DFT results

## Ti4GeN2S (P-6m2)
r2SCAN meta-GGA results
nearest neighbours (Ti–N): 2.10 Å
nearest neighbours (Ti–S): 2.48 Å
nearest neighbours (Ti–Ge): 2.71 Å

## Co3NiB4 (Pm)
r2SCAN meta-GGA results
nearest neighbours (B–B): 1.80 Å
nearest neighbours (Co–B): 2.07 Å
nearest neighbours (Ni–B): 2.07 Å

## AlVAsO6 (P4_2nm)
r²SCAN+U results
nearest neighbours (As–O): 1.83 Å
nearest neighbours (Al–O): 1.88 Å
nearest neighbours (V–O): 1.91 Å

## ZrNiIr (P6_3/mmc)
r2SCAN meta-GGA results
nearest neighbours (Zr–Ni): 2.51 Å
nearest neighbours (Ir–Ir): 2.73 Å

## FeNi3P2 (Ibam)
r2SCAN meta-GGA results
nearest neighbours (Ni–P): 2.13 Å
nearest neighbours (Fe–P): 2.17 Å

## RhCu5Au2 (I4/mmm)
r2SCAN meta-GGA results
nearest neighbours (Cu–Cu): 2.54 Å
nearest neighbours (Rh–Cu): 2.54 Å
nearest neighbours (Cu–Au): 2.69 Å

## HfTi2Ni4As4 (Pm)
r2SCAN meta-GGA results
nearest neighbours (Ni–As): 2.30 Å
nearest neighbours (Hf–As): 2.58 Å
nearest neighbours (Ti–As): 2.61 Å

## Ag3VSe2S2 (Cmm2)
r²SCAN+rVV10 results
nearest neighbours (V–S): 2.22 Å
nearest neighbours (V–Se): 2.40 Å
nearest neighbours (Ag–S): 2.46 Å

## Nd6N3S4Br (Pnma)
r2SCAN meta-GGA results
nearest neighbours (Nd–N): 2.20 Å
nearest neighbours (Nd–S): 2.79 Å
nearest neighbours (Nd–Br): 3.12 Å

## PtV4S8 (P6_3/mmc)
r2SCAN meta-GGA results
nearest neighbours (V–S): 2.31 Å
nearest neighbours (Pt–S): 2.44 Å

## KZnRhF6 (Imma)
r2SCAN meta-GGA results
nearest neighbours (Zn–F): 1.94 Å
nearest neighbours (Rh–F): 1.98 Å
nearest neighbours (K–F): 2.73 Å

## LaScAl4 (R-3m)
r2SCAN meta-GGA results
nearest neighbours (Al–Al): 2.77 Å
nearest neighbours (Sc–Al): 3.21 Å
nearest neighbours (La–Al): 3.26 Å

## K2U2PuTe6 (C2/m)
r²SCAN+rVV10 results
nearest neighbours (U–Te): 3.10 Å
nearest neighbours (Pu–Te): 3.14 Å
nearest neighbours (K–Te): 3.49 Å

## La4SbAsTe2 (P2/m)
r²SCAN+rVV10 results
nearest neighbours (La–As): 3.08 Å
nearest neighbours (La–Sb): 3.17 Å
nearest neighbours (La–Te): 3.24 Å

## Hf5SnGe2 (I4/mcm)
r2SCAN meta-GGA results
nearest neighbours (Hf–Ge): 2.74 Å
nearest neighbours (Hf–Sn): 2.97 Å

## Ca3P3N7 (P2/c)
r2SCAN meta-GGA results
nearest neighbours (P–N): 1.58 Å
nearest neighbours (Ca–N): 2.32 Å

## Sc4GeBr6 (Pbam)
r²SCAN+rVV10 results
nearest neighbours (Sc–Ge): 2.57 Å
nearest neighbours (Sc–Br): 2.73 Å

## BaMgPtAl (R3m)
r2SCAN meta-GGA results
nearest neighbours (Pt–Al): 2.57 Å
nearest neighbours (Mg–Pt): 2.74 Å
nearest neighbours (Ba–Mg): 3.43 Å

## CdSiAsP (I2_12_12_1)
r2SCAN meta-GGA results
nearest neighbours (Si–P): 2.27 Å
nearest neighbours (Si–As): 2.35 Å
nearest neighbours (Cd–P): 2.59 Å

## InCr2Te4 (Fd-3m)
r²SCAN+rVV10 results
nearest neighbours (Cr–Te): 2.78 Å
nearest neighbours (In–Te): 2.83 Å

## MgRhPdGe (F-43m)
r2SCAN meta-GGA results
nearest neighbours (Mg–Rh): 2.66 Å
nearest neighbours (Pd–Ge): 2.66 Å
nearest neighbours (Rh–Ge): 2.66 Å

## La5CuGa4 (P4/mmm)
r2SCAN meta-GGA results
nearest neighbours (La–Cu): 3.20 Å
nearest neighbours (La–Ga): 3.22 Å

## YIr2Al10 (Cmcm)
r2SCAN meta-GGA results
nearest neighbours (Ir–Al): 2.57 Å
nearest neighbours (Al–Al): 2.64 Å
nearest neighbours (Y–Al): 3.12 Å

## Li4Ge5O12 (P-1)
r2SCAN meta-GGA results
nearest neighbours (Ge–O): 1.73 Å
nearest neighbours (Li–O): 1.99 Å